Computed values

At the r²SCAN ΔSCF on r²SCAN+rVV10 geometries level, an O atom (in O2; bonded to O, and to Pd of the surface) of reacted O3 (split into O2 (on Pd) and O (on Pd)) on bare Pd(111) slab (coverage 0.95 per nm²) (remark: other products may be lower) shows a core-level O 1s binding energy (from the Fermi level, calibrated to one measured line) of 530.55 eV. According to HSE06 ΔSCF on r²SCAN geometries, Al on La's site next to N on O's site in hexagonal La2O3 [P-3m1] (charge -1, on the O site with 4 La at 2.37 to 2.45 Å, atom: O with 1 Al at 1.82 Å and 3 La at 2.52 to 2.61 Å, 1.8 Å from the defect) (remark: such values missed their lab check) has a core-level O 1s binding-energy shift (relative to the same site in the perfect crystal) of 0.17 eV and a core-level O 1s binding-energy shift (relative to the mean over O's sites in the perfect crystal) of 0.30 eV. According to optB88-vdW//rev-vdW-DF2, the reaction SiF3N(CH3)2* → SiF2N(CH3)2* + F* on Si-terminated ZrSi2(021) (axes c < a < b) (remark: not checked against measurements) has a reaction energy (each species adsorbed separately) of -0.65 eV. At the harmonic transition-state theory on optB88-vdW//rev-vdW-DF2 level, the reaction Al(CH3)2Cl* → Al(CH3)2* + Cl* on Al-terminated γ-TiAl(110) precovered with 7.3 Br per nm² (1.37 nm² cell) (remark: the same calculation in rev-vdW-DF2 missed its lab check on clean surfaces' barriers; the layer has a lower arrangement that the search missed; the surface itself rearranges; may include a further rebuilding of the surface; any barrier to entering the layer is left out; may be too fast, as any rise to the separated fragments isn't counted) shows a log10 of the reaction probability per collision from the gas (300 °C, if the layer doesn't block it) of -0.1.